HSE06 on r2SCAN geometries predicts that the T2 (I3) stacking fault on (0001) in GaP (P63mc) (image separation of 51 Å) (remark: a shift away from the gap comes only from the repetition) has a calculated band-gap shrinkage of 0.005 eV, a ΔE_v relative to the perfect crystal of -0.009 eV and a conduction-band-edge shift with respect to the defect-free crystal, ΔE_CBM of -0.014 eV.
HSE06 on r2SCAN geometries gives the (0001) intrinsic stacking fault with ...ABABCBCB... stacking in InAs (P63mc) (image separation of 53 Å) (remark: a shift away from the gap comes only from the repetition) a calculated band-gap shrinkage of 0.003 eV, a ΔE_v relative to the perfect crystal of -0.003 eV and a conduction-band-edge shift with respect to the defect-free crystal, ΔE_CBM of -0.006 eV.
TASK on r2SCAN geometries gives the inversion domain boundary of Holt's type on (10-10) in SiC (P63mc) (after sliding sideways from the ideal structure, repeated every 30 Å) (remark: not checked against measurements; a shift away from the gap comes only from the repetition) a calculated band-gap shrinkage of 0.760 eV, a ΔE_v relative to the perfect crystal of 0.768 eV and a conduction-band-edge shift with respect to the defect-free crystal, ΔE_CBM of 0.007 eV.
TASK on r2SCAN geometries gives the 3-layer microtwin on (111) in BAs (F-43m) (for the pair of interfaces, repeat distance 50 Å) (remark: not checked against measurements; a shift away from the gap comes only from the repetition) a calculated band-gap shrinkage of -0.008 eV, a ΔE_v relative to the perfect crystal of 0.036 eV and a conduction-band-edge shift with respect to the defect-free crystal, ΔE_CBM of 0.044 eV.
TASK on r2SCAN geometries predicts that the (110) antiphase boundary in ZnTe (F-43m) (with in-plane displacement from the ideal configuration, biaxial strain ε_∥ = +2%, fault repeat distance 30 Å) (remark: not checked against measurements) has a calculated band-gap shrinkage of 1.275 eV, a ΔE_v relative to the perfect crystal of 0.620 eV and a conduction-band-edge shift with respect to the defect-free crystal, ΔE_CBM of -0.655 eV.
HSE06 on r2SCAN geometries predicts that the (0001) intrinsic stacking fault with ...ABABCBCB... stacking in Ge (P63/mmc) (image separation of 50 Å) (remark: a shift away from the gap comes only from the repetition) has a calculated band-gap shrinkage of -0.018 eV, a ΔE_v relative to the perfect crystal of -0.012 eV and a conduction-band-edge shift with respect to the defect-free crystal, ΔE_CBM of 0.006 eV.
HSE06 on r2SCAN geometries predicts that the antiphase boundary on (110) in AlSb (F-43m) (after sliding sideways from the ideal structure, under 2% compressive biaxial strain in the plane, repeated every 31 Å) (remark: not checked against measurements) has a calculated band-gap shrinkage of 0.146 eV, a ΔE_v relative to the perfect crystal of 0.087 eV, a conduction-band-edge shift with respect to the defect-free crystal, ΔE_CBM of -0.059 eV and a calculated energy gap E_g of the pristine crystal (no fault) of 1.428 eV.
TASK on r2SCAN geometries predicts that the (111) CTB in BN (F-43m) (rotational twin, out-of-plane strain of −3%, with the work done against the resulting stress, held constant, included, one boundary per 34 Å) (remark: not checked against measurements; a shift away from the gap comes only from the repetition) has a calculated band-gap shrinkage of -0.069 eV, a ΔE_v relative to the perfect crystal of -0.007 eV and a conduction-band-edge shift with respect to the defect-free crystal, ΔE_CBM of 0.061 eV.